DFT results

Formula  Symmetry  Case  Method  Longest distance from Te to its first shell of neighbours [Å]  Strain normal to the (001) plane [%]
Zr2N2Te  Immm  +3% biaxial strain in the (001) plane  HSE06 hybrid DFT  3.008  -2.323